Task: estimate the HSE06 result for krausite (KFe(SO4)2·H2O).
Answer: calculated smallest direct band-gap energy E_g,dir 3.65 eV